the reaction CC(O)O* → CCO* + O* on Cu(111) / RPBE//rev-vdW-DF2 / intrinsic activation energy of the surface step, from the adsorbed reactant 0.51 eV
the reaction CH3CH(CH3)NCHCH3* → CH3CH(CH3)NCCH3* + H* on Si-terminated CoSi2(111) / r2SCAN+rVV10//rev-vdW-DF2 (remark: the same calculation in rev-vdW-DF2 missed its lab check; the barrier may be too low, as DFT didn't follow the whole path) / intrinsic activation energy of the surface step, from the adsorbed reactant 0.43 eV / energy of the activated complex relative to the reactant in the gas phase -1.07 eV
CHC* → C2* + H* on Al/Ni-terminated NiAl(110) / r2SCAN+rVV10//rev-vdW-DF2 (remark: the same calculation in rev-vdW-DF2 missed its lab check) / intrinsic activation energy of the surface step, from the adsorbed reactant 1.29 eV
fragmentation of cyclo[C(CH2CH3)(SiCl3)CHCHCHCH] into ethylcyclopentadienyl and SiCl3 (all species adsorbed) on the Ru/Si-terminated (110) plane of RuSi in its CsCl-type phase / rev-vdW-DF2 (remark: this method missed its lab check; a much lower path may exist) / intrinsic activation energy of the surface step, from the adsorbed reactant 1.31 eV / energy of the activated complex relative to the reactant in the gas phase 0.31 eV
the reaction Al(CH3CH(CH2)CH3)3F* → Al(CH3CH(CH2)CH3)2F* + CH3CH(CH2)CH3* on Al-terminated Al3Ta(110) / optB88-vdW//rev-vdW-DF2 (remark: the same calculation in rev-vdW-DF2 missed its lab check; the barrier may be too low, as DFT didn't follow the whole path) / intrinsic activation energy of the surface step, from the adsorbed reactant 0.66 eV
the reaction cyclo[C(CH2CH3)CH2CH2CH2CH2]* → cyclo[C(CH2CH3)CH2CH2CH2CH]* + H* on Rh(211) / RPBE//rev-vdW-DF2 / intrinsic activation energy of the surface step, from the adsorbed reactant 0.06 eV
the reaction Ti(Cp)* → Ti(cyclo[CCHCHCHCH])* + H* on Al-terminated γ-TiAl(110) / RPBE//rev-vdW-DF2 / intrinsic activation energy of the surface step, from the adsorbed reactant 2.06 eV
the reaction CHC* → CH* + C* on Si-terminated NiSi2(111) / optB88-vdW//rev-vdW-DF2 (remark: the same calculation in rev-vdW-DF2 missed its lab check; the surface itself rearranges) / intrinsic activation energy of the surface step, from the adsorbed reactant 2.26 eV
reaction CO* → C* + O* on Si-terminated tetragonal MoSi2(112) / rev-vdW-DF2 (remark: this method missed its lab check; the surface itself rearranges) / intrinsic activation energy of the surface step, from the adsorbed reactant 0.77 eV / energy of the activated complex relative to the reactant in the gas phase 0.01 eV
formation of NHN* and H* from NH2N* on the Mo/N-terminated β-Mo2N(001) slab / r2SCAN+rVV10//rev-vdW-DF2 (remark: the same calculation in rev-vdW-DF2 missed its lab check) / intrinsic activation energy of the surface step, from the adsorbed reactant 0.80 eV
decomposition of surface-bound Al(CH3)I to surface-bound Al(CH3) and iodine adatom on Mo(110) / rev-vdW-DF2 (remark: this method missed its lab check; an adsorbate has partly split; a pose with a barely broken bond is lower; an earlier saddle may be higher; the top lies below the separated reactants or products) / intrinsic activation energy of the surface step, from the adsorbed reactant -0.02 eV
reaction Ti(N(CH3)2)4* → Ti(CH3NCH2)(N(CH3)2)3* + H* on Si-terminated TiSi(210) (axes b < c < a) / rev-vdW-DF2 (remark: this method missed its lab check) / intrinsic activation energy of the surface step, from the adsorbed reactant 0.67 eV / energy of the activated complex relative to the reactant in the gas phase -1.20 eV
reaction Nb(Cp)* → Nb(cyclo[CCHCHCHCH])* + H* on Si-terminated NbSi2(10-12) / r2SCAN+rVV10//rev-vdW-DF2 (remark: the same calculation in rev-vdW-DF2 missed its lab check; the barrier may be too low, as DFT didn't follow the whole path) / intrinsic activation energy of the surface step, from the adsorbed reactant 1.67 eV
decomposition of surface-bound CH2C(CH2)O to surface-bound CH2C(CH)O and hydrogen adatom on Ir(111) / r2SCAN+rVV10//rev-vdW-DF2 (remark: the same calculation in rev-vdW-DF2 missed its lab check) / intrinsic activation energy of the surface step, from the adsorbed reactant 1.19 eV
breakdown of CC(O)CHCO already adsorbed on ruthenium (10-11) into OCCHCO* and adsorbed C / rev-vdW-DF2 (remark: this method missed its lab check) / intrinsic activation energy of the surface step, from the adsorbed reactant 0.86 eV
reaction Me-amd* → CH3CNCH3* + CH3N* on Al-terminated RuAl(100), Me-amd: N,N'-dimethylacetamidinate / rev-vdW-DF2 (remark: this method missed its lab check) / intrinsic activation energy of the surface step, from the adsorbed reactant 1.19 eV
the reaction Ti(CH2)Cl3* → TiCl3* + CH2* on Si-terminated C49-TiSi2(021) (axes a < c < b) / optB88-vdW//rev-vdW-DF2 (remark: the same calculation in rev-vdW-DF2 missed its lab check) / intrinsic activation energy of the surface step, from the adsorbed reactant 0.40 eV
Si2* → 2 Si* on Al/Sc-terminated Al3Sc(111) / optB88-vdW//rev-vdW-DF2 (remark: the same calculation in rev-vdW-DF2 missed its lab check; the saddle has no imaginary mode on a rigid slab; the barrier may be too low, as DFT didn't follow the whole path) / intrinsic activation energy of the surface step, from the adsorbed reactant 0.15 eV
SiH3OCH3* → SiH2OCH3* + H* on the Si-terminated TaSi2(10-12) surface / RPBE//rev-vdW-DF2 / intrinsic activation energy of the surface step, from the adsorbed reactant 0.07 eV / energy of the activated complex relative to the reactant in the gas phase -0.16 eV
reaction Rh(Cp)* → Rh(cyclo[CCHCHCHCH])* + H* on Al/Rh-terminated RhAl(110) / RPBE//rev-vdW-DF2 / intrinsic activation energy of the surface step, from the adsorbed reactant 1.65 eV
CH3CHNCH3* → CH3CNCH3* + H* on Al/Ir-terminated IrAl(110) / r2SCAN+rVV10//rev-vdW-DF2 (remark: the same calculation in rev-vdW-DF2 missed its lab check) / intrinsic activation energy of the surface step, from the adsorbed reactant 0.43 eV / energy of the activated complex relative to the reactant in the gas phase -1.25 eV
the reaction B2* → 2 B* on Si-terminated MnP-type RhSi(011) (axes b < a < c) / optB88-vdW//rev-vdW-DF2 (remark: the same calculation in rev-vdW-DF2 missed its lab check; the saddle has no imaginary mode on a rigid slab) / intrinsic activation energy of the surface step, from the adsorbed reactant 1.31 eV
the reaction SiCl3F* → SiCl2F* + Cl* on Ni/Si-terminated NiSi(111) / RPBE//rev-vdW-DF2 (remark: the reactant is unbound in this method, so this means little) / intrinsic activation energy of the surface step, from the adsorbed reactant 0.75 eV
CNH2* → CNH* + H* on Al/Co-terminated CoAl(110) / RPBE//rev-vdW-DF2 / intrinsic activation energy of the surface step, from the adsorbed reactant 1.55 eV
Si2H6_ad → SiH3SiH2_ad + H_ad on the (010) facet of ScSi terminated by both Sc and Si (axis lengths c < a < b) / r2SCAN+rVV10//rev-vdW-DF2 (remark: the same calculation in rev-vdW-DF2 missed its lab check) / intrinsic activation energy of the surface step, from the adsorbed reactant 0.27 eV / energy of the activated complex relative to the reactant in the gas phase -1.66 eV
PH2* → PH* + H* step on the Si-terminated IrSi(011) slab (axes b < a < c) / optB88-vdW//rev-vdW-DF2 (remark: the same calculation in rev-vdW-DF2 missed its lab check) / intrinsic activation energy of the surface step, from the adsorbed reactant 0.65 eV
the reaction Ta(NH)Br5* → TaBr5* + NH* on N-terminated ε-TaN(10-11) / optB88-vdW//rev-vdW-DF2 (remark: the same calculation in rev-vdW-DF2 missed its lab check; only an estimate, as no saddle converged; a reactant or product has no intact minimum; further bonds break past the saddle) / intrinsic activation energy of the surface step, from the adsorbed reactant 0.57 eV